Calculated properties

Within r2SCAN, a FeCoP(001) slab (Pnma, No. 62) is found to have a surface energy of 1.98 J m⁻². a Cs2BaI4(10-11) slab (R-3, No. 148) was studied in r2SCAN, where its surface energy equals 0.13 J m⁻². The (010) surface of MnSi (P21/c) was studied in r2SCAN, where its surface energy equals 1.71 J m⁻². Within r²SCAN+rVV10, a NbVSe6(201) slab (Pm, No. 6) is found to have a surface energy of 0.24 J m⁻². a Mo3Mn(203) slab (P4/mmm, No. 123) was studied in r2SCAN, where its surface energy equals 2.85 J m⁻². a (NH4)3Ta3Cl10(21-31) slab (R-3m, No. 166) was studied in r2SCAN, where its surface energy equals 0.10 J m⁻². Within r²SCAN+rVV10, a LiBrF4(001) slab (P4/nmm, No. 129) is found to have a surface energy of 0.07 J m⁻². a MnCoB(100) slab (Fmmm, No. 69) was studied in r2SCAN, where its surface energy equals 2.55 J m⁻². a BaLa2Se4(321) slab (I-42d, No. 122) was studied in r2SCAN, where its surface energy equals 0.58 J m⁻². The (001) surface of LiScO2 (Pnma) was studied in r2SCAN, where its surface energy equals 1.15 J m⁻². a 1T-MoS2(10-13) slab was studied in r²SCAN+rVV10 (remark: perhaps lowered by a distortion), where its surface energy equals 0.29 J m⁻². Within r2SCAN, the (20-21) surface of Ni3Ga2As (P-6m2) (no spin) is found to have a surface energy of 1.39 J m⁻².